Calculated properties

formula	space group	system	method	remark	result
In6P2As3Sb	P1	-	HSE06 hybrid DFT	-	computed gap between filled and empty levels 0.115 eV
(110) TiRhCu surface	I4mm	11.1 Å thick layer	BLYP	doubtful: it includes the strain energy of another functional's geometry	surface energy 1.20 J/m²
(100) NaAuO2 surface	Cmcm	9.0 Å thick layer	DFT (PBEsol)	-	surface energy 0.24 J/m²
LiLa2FeO6	R-3	neutral interstitial O (O_i), 40 atoms per supercell	HSE06 hybrid DFT	not the ground state	computed widest gap near the Fermi level 2.410 eV; computed gap between filled and empty levels 2.410 eV; net spin moment of the cell 12 μB; largest spin moment on one atom 2.724 μB
NaFeO6I	P312	-	r2SCAN meta-GGA	-	magnetic moment 0.22 μB per atom
Tl2InTiCl6	R-3	Pt replacing Ti (Pt_Ti), sublattice concentration 1/4	MS-PBEl	-	largest spin moment on one atom 0.886 μB
(110) Ag4CuAl3 surface	P2/m	9.8 Å thick layer	HSEsol	doubtful: it includes the strain energy of another functional's geometry	surface energy 0.96 J/m²
YV2Al4	I4/mmm	-	PET-OMat-S (machine-learned potential)	-	bulk modulus 103 GPa